DFT-r2SCAN run on Zr2Sn [P4/nmm], on the lattice of Zr2Ge finished: mean nearest-neighbor separation = 2.804 angstrom, mean distance between the tin site and the 9 closest atoms = 2.884 angstrom
DFT-HSE06 run on Mo3Rh [Pm-3n], +1.5% biaxial strain in the (110) plane finished: calculated bandgap energy = 0.00 eV
BEEF-vdW run on Mn3Ga [Fm-3m] (remark: not the ground state; doubtful) finished: formation energy = 0.00 eV/atom
SCAN+rVV10 run on GePtS3Se [Pm] finished: formation energy = -0.48 eV/atom